{"formula": "O vacancy decorated with 2 H atoms near the (001) interface of monoclinic HfO2 on amorphous SiO2", "case": "within monoclinic HfO2, 0.5 Å away from interface no. 2", "xc": "r2SCAN meta-GGA", "remark": "one site in one model; a nearby site is lower; a lower state of another sort isn't counted; includes a wider rearrangement of the stack; the same calculation in HSE06 missed its lab check", "(+2/0) charge transition level above the VBM of monoclinic HfO2 [eV]": 2.17}